First-principles data

r²SCAN predicts that a neutral W-on-Nb antisite (site 3 of 3) in a sheet of niobium tungsten selenide Nb₃WSe₈ (36-atom cell, from the pure elements) has a defect formation energy of 1.17 eV.
SG4 gives intermetallic BaSrIrGa [Cm] a volume of 33.7 Å³/atom.